Q: What does r2SCAN+rVV10 give for a Ga_Sn center (3-fold site) in Sn3O4 in P2_1/c (1 of 12 replaced) (remark: doubtful: differences from other cells or methods may come from unequal k-meshes, smearings or other settings)?
A: The maximum site-projected spin moment is 0.085 μ_B.

Task: estimate the r2SCAN+D3(BJ)-ATM result for a V_Sb^{×} center (site 1 of 2) in ordered AlAs0.5Sb0.5 in P3m1 (simulation box of 32 atoms).
Answer: maximum site-projected spin moment 0.172 μ_B

Q: What does MVS give for NdSeF in P4/nmm?
A: The maximum site-projected spin moment is 2.984 μ_B.

Q: What does vdW-DF-cx give for a V_P^{×} center in SrLaPSe in R3m (simulation box of 28 atoms) (remark: doubtful)?
A: The maximum site-projected spin moment is 0.088 μ_B.

Q: What does HSE06 hybrid DFT give for the Cs2IrClBr5 (100) surface in I4mm (d_slab = 3.7 Å)?
A: The maximum site-projected spin moment is 0.677 μ_B.

Q: What does DFT-LDA give for Rb2P2MnS6 in P21/c?
A: The maximum site-projected spin moment is 4.673 μ_B.

Q: What does HSE06 hybrid DFT give for the CaMnF6 (010) surface in C2/m (d_slab = 8.6 Å)?
A: The maximum site-projected spin moment is 2.624 μ_B.

Q: What does r2SCAN meta-GGA give for CaNi2P2O8 in R-3?
A: The maximum site-projected spin moment is 1.699 μ_B.